Computed values

enol Hhfac adsorbed on bare Ti(0001), coverage 0.84 per nm², intact | rev-vdW-DF2 (remark: the program warned about an electronic state; at best metastable, as a reacted form is lower in r2SCAN+rVV10) | shortest bond length between an O atom of the adsorbate and an Ti atom of the surface 2.06 angstrom